r²SCAN ΔSCF on r²SCAN+rVV10 geometries gives a surface Ru atom (bonded to 9 Ru, and to 2 C of the adsorbate; 0.2 Å above the adsorbate-free surface's top heavy atom) beside reacted tricarbonyl(1,3-cyclohexadiene)ruthenium (split into C8H8O2Ru (on Ru) and CO (on Ru)) on bare Ru(0001) (coverage 0.99 per nm²) (remark: its lab check passed, but had no case like this; other products may be lower) a core-level Ru 3d5/2 binding energy (from the Fermi level, calibrated to one measured line) of 279.75 eV, a core-level Ru 3d5/2 binding-energy shift (relative to the substrate's own line) of -0.24 eV, an initial-state part of the Ru 3d5/2 shift (relative to the substrate's own line) of -0.31 eV and a final-state (screening) part of the Ru 3d5/2 shift (relative to the substrate's own line) of 0.07 eV.